Calculated properties

Q: What does r2SCAN+rVV10 give for a free-standing (010) film of 6 cation layers cut from polar orthorhombic (Pca21) Hf0.5Zr0.5O2 (polar axis c, Hf and Zr in alternate planes, with 1 H2O taken up on each face per 27 Å² cell) (remark: the same calculation in HSE06 missed its lab check; sensitive to the arrangement of H; the k-mesh can miss a band edge)?
A: The average bulk-referenced IP of the two surfaces is 6.88 eV.